According to BEEF-vdW, Al2 Fe3 Si4 [Cmcm] has a heat of formation of -0.37 eV/atom.